Compound; Space group; Case; Functional; Remark; Result
HfZrO4; Pc; Ta on Hf's site, polar orthorhombic phase, Hf and Zr in alternate (001) planes, charge 0, spin 1/2, about C1 symmetry; HSE06 hybrid DFT; -; "net spin on all the Hf atoms 0.01 electrons; net spin on all the O atoms 0.23 electrons; net spin on all the Ta atoms 0.70 electrons; net spin on all the Zr atoms 0.07 electrons"
HfSiO4; I41/amd; Si on Hf's site next to Si on Hf's site, charge +3, spin 3/2, about C1 symmetry; r2SCAN on HSE06 geometries; -; "net spin on all the Hf atoms -0.03 electrons; net spin on all the O atoms 3.07 electrons; net spin on all the Si atoms -0.04 electrons"
monoclinic HfO2; -; pair made of Ti incorporated on the Hf sublattice and a native O interstitial, charge state +1, total spin 1/2, approximate point group C1; r2SCAN on HSE06 geometries; -; "net spin on all the Hf atoms -0.02 electrons; net spin on all the O atoms 1.03 electrons; net spin on all the Ti atoms -0.01 electrons"
hexagonal La2O3; -; pair made of Hf incorporated on the La sublattice and an O monovacancy, S = 3/2 center in the -2 charge state, on the O sublattice, 4-fold coordinated by La at 2.39 Å on average, pseudo-C_3v; r2SCAN on HSE06 geometries; the ground state is unsure; "net spin on all the Hf atoms 0.21 electrons; net spin on all the La atoms 1.87 electrons; net spin on all the O atoms 0.91 electrons"